a-HfOF<sub>2</sub>, ligand transfer F* + BCl3 → Cl* + BFCl2, which hands Cl to a top Hf atom (originally bonded to 6 F), in-plane supercell area: 1.39 nm2 by transition-state theory on ωB97M-V//r²SCAN+rVV10 (remark: r2SCAN+rVV10 missed its lab check on barriers; a lower path may exist; one site of one small amorphous model; the barrier may be largely the molecule's release from another site) => log10 of the rate of passing over the activation barrier in s⁻¹ per available site, gas reactant at 1 Torr, 150 °C 2.3, log10 of the rate of passing over the activation barrier in s⁻¹ per available site, gas reactant at 1 Torr, 250 °C 2.1, log10 of the rate of passing over the activation barrier in s⁻¹ per available site, gas reactant at 1 Torr, 350 °C 1.9, log10(k/s⁻¹) from the adsorbed state at 150 °C 6.3, log10(k/s⁻¹) from the adsorbed state at 250 °C 7.5, log10(k/s⁻¹) from the adsorbed state at 350 °C 8.4